YIrZn (Cmcm); PET-OMAD-S (machine-learned potential) (remark: without LO-TO splitting); highest optical phonon frequency at Γ 209 1/cm